Computed values

gas-phase reaction [InH2(NH2)]2 → 2 InH2(NH2)
functional: r²SCAN-D4//PBE0-D3(BJ)
remark: not checked against measurements
dissociation enthalpy at 298 K: 209.4 kJ/mol

gas-phase reaction [Al(vinyl)Cl2]2 → 2 Al(vinyl)Cl2
functional: PBE0-D3(BJ)
remark: not checked against measurements
dissociation enthalpy at 298 K: 125.4 kJ/mol
reaction entropy at 298 K and 1 bar: 188 J/(mol K)

gas-phase reaction Al2(CH3)6 → 2 Al(CH3)3
functional: ωB97M-V//PBE0-D3(BJ)
remark: not checked against measurements
dissociation enthalpy at 298 K: 87.5 kJ/mol

gas-phase reaction [Ga(NCO)3]2 → 2 Ga(NCO)3
functional: r²SCAN-D4//PBE0-D3(BJ)
remark: not checked against measurements
dissociation enthalpy at 298 K: 154.2 kJ/mol

gas-phase reaction [Mg(SiH3)2]2 → 2 Mg(SiH3)2
functional: r²SCAN-D4//PBE0-D3(BJ)
remark: not checked against measurements
dissociation enthalpy at 298 K: 97.5 kJ/mol

gas-phase reaction [Al(NEt2)3]2 → 2 Al(NEt2)3
functional: PBE0-D3(BJ)
remark: not checked against measurements
dissociation enthalpy at 298 K: 189.4 kJ/mol
reaction entropy at 298 K and 1 bar: 277 J/(mol K)

the gas-phase reaction [Cu(OAc)]2 → 2 Cu(OAc)
functional: PBE0-D3(BJ)
remark: not checked against measurements
dissociation enthalpy at 298 K: 366.3 kJ/mol
reaction entropy at 298 K and 1 bar: 206 J/(mol K)

gas-phase reaction [ZnMeF]2 → 2 ZnMeF
functional: PBE0-D3(BJ)
remark: not checked against measurements
dissociation enthalpy at 298 K: 106.4 kJ/mol
reaction entropy at 298 K and 1 bar: 120 J/(mol K)

gas-phase reaction Ti2Br8 → 2 TiBr4
functional: optB88-vdW//PBE0-D3(BJ)
remark: not checked against measurements
dissociation enthalpy at 298 K: 12.5 kJ/mol

gas-phase reaction [MnI2]2 → 2 MnI2
functional: ωB97M-V//PBE0-D3(BJ)
remark: not checked against measurements; spin-contaminated; a ground state's spin is unsure
dissociation enthalpy at 298 K: 147.2 kJ/mol
Gibbs energy of reaction at 298 K and 1 bar: 96 kJ/mol
Gibbs energy of reaction at 500 K and 1 bar: 60 kJ/mol
Gibbs energy of reaction at 700 K and 1 bar: 23 kJ/mol

gas-phase reaction [WOCl4]2 → 2 WOCl4
functional: ωB97M(2)//PBE0-D3(BJ)
remark: not checked against measurements
dissociation enthalpy at 298 K: 53.2 kJ/mol

the gas-phase reaction [AlH2(OH)]2 → 2 AlH2(OH)
functional: CCSD(T)//PBE0-D3(BJ)
remark: not checked against measurements
dissociation enthalpy at 298 K: 234.1 kJ/mol